Simulation summary

| crystal | symmetry | method | result |
|---|---|---|---|
| La3AuO6 | P2/m | r2SCAN meta-GGA | ρ 7.59 g/cm³; decomposition energy ΔE_d (compound minus competing phases) -20 meV per atom; cohesive energy (E_coh) 6.14 eV per atom |
| HfTaP | Pnma | r2SCAN meta-GGA | ρ 13.01 g/cm³; decomposition energy ΔE_d (compound minus competing phases) -65 meV per atom; cohesive energy (E_coh) 6.96 eV per atom; DOS at the Fermi level 0.45 per eV per atom |